CaIMnN (space group P-3m1) by r2SCAN+rVV10 => mass per unit volume 4.75 g cm⁻³, energy above the convex hull of competing phases 208 meV atom⁻¹, cohesive energy (E_coh) 3.97 eV per atom
LuZn5 (space group P6/mmm) by DFT-r2SCAN => mass per unit volume 8.64 g cm⁻³, energy above the convex hull of competing phases 7 meV atom⁻¹, cohesive energy (E_coh) 2.24 eV per atom, DOS at the Fermi level 0.28 per eV per atom
CoMn2O4 (space group P2/m) by r2SCAN+rVV10 => mass per unit volume 5.17 g cm⁻³, energy above the convex hull of competing phases 108 meV atom⁻¹, cohesive energy (E_coh) 5.11 eV per atom
LaZn3P3 (space group R3m) by r2SCAN+rVV10 => mass per unit volume 5.04 g cm⁻³, energy above the convex hull of competing phases 13 meV atom⁻¹, cohesive energy (E_coh) 3.59 eV per atom